We ran r2SCAN meta-GGA on lanthanum iron nitride (La2FeN3) [Immm, no. 71] and found that its elastic constant C11 is 235 GPa, its elastic constant C12 is 103 GPa, its elastic constant C13 is 101 GPa, its elastic constant C22 is 290 GPa, its elastic constant C23 is 94.0 GPa and its elastic constant C33 is 288 GPa.

When Li2BeB2O5 [C2/c] is calculated with r2SCAN meta-GGA, the 2p orbital population per B atom (occupied states) is 1.1, the mean energy of the filled boron 2p states measured from the valence band edge is -4.45 eV, the 2p orbital population per O atom (occupied states) is 5.0 and the mean energy of the filled oxygen 2p states measured from the valence band edge is -2.70 eV.

We ran r2SCAN meta-GGA on gallium aluminum oxide (Ga3AlO6) [R-3, no. 148] and found that its hole effective mass in the ab plane is 2.3 mₑ and its c-axis hole effective mass is 2.3 mₑ.

We ran r2SCAN meta-GGA on Gd4N2Se2S [C2/m] and found that its antiferromagnetic ordering temperature is 8.9 K, its magnetic ordering temperature in the mean-field approximation is 14 K and its θ_CW is -22 K.

When intermetallic Pt2AgIn2 [P4/mbm, no. 127] is calculated with r2SCAN meta-GGA, the (ρλ)_max (worst transport axis) is 16.7 ×10⁻¹⁶ Ω m².

We ran r2SCAN meta-GGA on CaPdAsO6 [P312] and found that its site-projected magnetic moment of Pd is 0.20 μB and its site-projected magnetic moment of O is 0.12 μB.

When sodium calcium uranium telluride (Na2CaUTe4) [P2/m, no. 10] is calculated with r²SCAN+rVV10, the EFG V_zz (Ca) is 0.43 ×10²¹ V/m², the EFG asymmetry parameter η at the Ca site is 0.21, the Ca quadrupolar coupling magnitude is 0.420 MHz and the highest nuclear quadrupole resonance frequency of calcium is 0.089 MHz.

We ran r2SCAN meta-GGA on intermetallic Ba3Mg2Ag4 [C2/m, no. 12] and found that its ΔE_f is -0.21 eV per atom.